With r²SCAN, we obtain for an O atom (bonded to 2 In and 1 Zn; 3.18 Å from the defect) at interstitial H (charge -1; as H on metal; nearest metals Zn at 1.6 Å, Zn at 2.6 Å, Ga at 2.7 Å, Zn at 3.1 Å and In at 3.1 Å) in amorphous InGaZnO4 of low density (5.24 g/cm³) (remark: not checked against measurements; a learned potential made the glass; usually not the lowest form at this charge; without the cell's charged background, about 0.2 eV higher per unit of positive charge; with the core hole its sign may differ) an initial-state chemical shift of the O 1s binding energy from its mean in the defect-free film of -0.77 eV and an initial-state oxygen 1s core-electron binding energy minus that of the same atom without the defect of -0.05 eV.